Ru1 V1 W1 [P4/nmm], (100) surface plane, 4.5 Å film
functional: PBEsol
magnetic moment: 0.10 μB per atom

La2 Mg1 N2 [I4/mmm], (100) surface plane, 9.3 Å film
functional: PBEsol
surface energy: 1.19 J/m²

As1 Cl5 Fr2 [I4mm], neutral Vac_{Fr} defect, 32-atom cell, from the pure elements
functional: r²SCAN
formation energy: 5.12 eV

Al2 Pd1 Zr2 [P4/mbm]
functional: SevenNet-l3i5 (machine-learned potential)
remark: doubtful: the cell is unstable against strain in DFT
elastic constant C44: 55.08 GPa
Poisson's ratio (Hill average): 0.328
longitudinal speed of sound in a polycrystal: 5.180 km/s
transverse speed of sound in a polycrystal: 2.622 km/s
elastic Debye temperature: 328.3 K

Pt3 Rh5 [P4/mmm], (110) surface plane, 3.8 Å film
functional: HSE06
work function: 5.59 eV

Na1 Rb1 S2 Zn1 [C2/c]
functional: LDA
hole mass (harmonic mean over directions): 0.778 m_e

CaMnGe2O7 [C2]
functional: PBEsol+U
largest spin moment on one atom: 3.041 μB

Fe3Ni3Pt [I4mm]
functional: EV93
computed band gap: 0.00 eV

Al3 Ga4 P7 [I-4m2], Si_{P} defect (site 3 of 4), 14.3% Si
functional: LDA
remark: doubtful
net spin moment of the cell: 0.143 μB
largest spin moment on one atom: 0.035 μB

Ge3 La1 Y1 [Cmcm], (001) surface plane, 6.0 Å film
functional: r²SCAN
mean distance to the nearest neighbour: 2.772 Å
distance between the film's outermost nuclei: 4.422 Å
shortest distance between two atoms: 2.469 Å

Bi2 Ca1 In3 [C2/c], (100) surface plane, 10.6 Å film
functional: HSE06
computed band gap: 0.00 eV

Pd2 Pt1 Sc4 Zn1 [C2/m]
functional: SevenNet-l3i5 (machine-learned potential)
volume: 18.3 Å³ per atom

MgCdZnTe3 [Imm2], (010) surface, 4.5 Å film
functional: r2SCAN+rVV10
electron affinity: 3.16 eV

Al6 La2 Zn3 [P31m]
functional: HSE06
density of states within about 0.4 eV of the Fermi level: 0.237 states/eV per atom

Al5 P1 Ru6 [Immm], (001) surface plane, 6.3 Å film
functional: HSE06
remark: doubtful: it includes the strain energy of another functional's geometry
surface energy: 2.52 J/m²

Ni1 P1 Rh1 [P-62m], (10-10) surface plane, 15.3 Å film
functional: optB88-vdW
work function: 5.04 eV

Mg1 Pd1 Pt1 Zr1 [F-43m], (110) surface plane, 9.2 Å film
functional: r²SCAN
remark: doubtful
density of states within about 0.2 eV of the Fermi level: 0.609 states/eV per atom

N4 Nb3 V1 [P3m1], (11-20) surface plane, 7.8 Å film
functional: LDA
computed band gap: 0.00 eV

As2 Ba1 Ge1 [I-42d], (110) surface plane, 13.2 Å film
functional: HSE06
computed smallest direct gap: 1.647 eV

ScIn3Al4N8 [P3m1], Cd substituting for Al (site 2 of 4), 8.33% Cd
functional: SCAN
computed widest gap near the Fermi level: 1.364 eV
computed gap between filled and empty levels: 0.000 eV

In1 Sn1 Zn1 [F-43m]
functional: WC
remark: doubtful
density of states within about 0.2 eV of the Fermi level: 0.514 states/eV per atom
mean Fermi velocity: 10.99 10⁵ m/s

chalcopyrite copper aluminum ditelluride, Au_{Al} defect, 1 in 10
functional: HSE06
remark: doubtful
substitution energy: 2.19 eV

Ag1 Ga1 P2 S6 [C2], ultrathin sheet, 2 layers
functional: r²SCAN
remark: doubtful
hole mass (harmonic mean over directions): 0.793 m_e

Cr1 I6 Li1 Rb2 [P-3m1]
functional: LDA
remark: without LO-TO splitting
highest zone-center phonon: 318 cm⁻¹

chalcopyrite CuGaSe2 [I-42d], As substituting for Ga, 1 in 8
functional: LDA
remark: doubtful: it includes the strain energy of another functional's geometry
substitution energy: 2.22 eV

S3 Te1 W2 [C2/m], ultrathin sheet, 2 layers
functional: r2SCAN+D3(BJ)
ionization energy: 4.41 eV

Hg2 S1 Te3 Zn2 [Cm], Sb_{Zn} defect (next to 4 Te), 1 in 8
functional: SG4
remark: doubtful: it includes the strain energy of another functional's geometry
substitution energy: 2.22 eV

Pb1 Sn5 Te6 [C2/m]
functional: r²SCAN
remark: doubtful: the gap is so narrow that the bands may be inverted
electron effective mass: 0.12 electron masses

La2 Mg1 Sn9 [P4/mmm], neutral Vac_{Sn} defect (site 1 of 4), 24-atom cell
functional: r²SCAN
remark: doubtful
density of states within about 0.4 eV of the Fermi level: 0.532 states/eV per atom

Ca1 Ge1 Ir2 Si1 [P4/nmm], (100) surface plane, 4.1 Å film
functional: HSE06
remark: doubtful: it includes the strain energy of another functional's geometry
surface energy: 1.47 J/m²

gadolinium aluminate perovskite [Pnma], Dy_{Gd} defect, 25% Dy
functional: PBEsol
lattice constant a: 5.312 Å
lattice constant b: 7.415 Å
lattice constant c: 5.217 Å
mean distance from the doped site to its 8 nearest neighbours: 2.418 Å
change in volume per atom: -0.340 %

Pb5 Sn1 Te6 [P2/m]
functional: HSEsol
computed widest gap near the Fermi level: 0.835 eV
computed gap between filled and empty levels: 0.835 eV